Computed values

[PBEsol] RuCoPtNi (space group Pmmm), on the lattice of FeCoPtNi: DOS near EF (about ±0.2 eV) = 1.573 states/eV per atom, spin polarization near the Fermi level = -13.02 %, largest atomic spin magnetic moment = 1.128 Bohr magnetons